Calculated properties

Task: estimate the hybrid DFT (HSE06) result for one added water molecule (whole or as two hydroxyls) in amorphous Ga-Zn oxide (Ga:Zn = 1:1) (mean over sites beside voids) (remark: a learned potential made the glass; not checked against measurements, and a related check on crystals missed).
Answer: energy as two hydroxyls less that as the whole molecule -0.35 eV